DFT results

Crystal & Case & Functional & Remark & Near-Fermi-level density of states (DOS, window half-width ≈ 0.2 eV) [states/eV per atom] \\
\hline
AuAg$_{3}$ & (0001) slab, about 10 Å thick, with Cu for the outermost Ag & DFT-LDA & doubtful & 0.310 \\